Computed values

sodalite-type Al6Ca4O13, -3% biaxial strain in the (001) plane, other dimensions held by PBE → mean distance to the closest neighbouring atom 1.854 angstrom, minimum distance from Al to its nearest neighbors 1.749 angstrom, first-shell Al bond distance (max.) 1.751 angstrom
WCr2B3 (tungsten chromium boride) [Amm2, No. 38], +2% biaxial strain in the (001) plane, other dimensions held by PBEsol → mean distance to the closest neighbouring atom 2.018 angstrom, minimum distance from B to its nearest neighbors 1.771 angstrom, first-shell B bond distance (max.) 1.857 angstrom
WMoO6 (tungsten molybdenum oxide) [Pm, No. 6], +3% biaxial strain in the (001) plane, other dimensions held by rVV10 → mean distance to the closest neighbouring atom 1.799 angstrom, minimum distance from O to its nearest neighbors 1.687 angstrom, first-shell O bond distance (max.) 2.015 angstrom
Mn3PtN (manganese platinum nitride) [R-3m, No. 166], +3% biaxial strain in the (10-10) plane, other dimensions held by PBEsol → mean distance to the closest neighbouring atom 2.091 angstrom, minimum distance from Pt to its nearest neighbors 2.716 angstrom, first-shell Pt bond distance (max.) 2.777 angstrom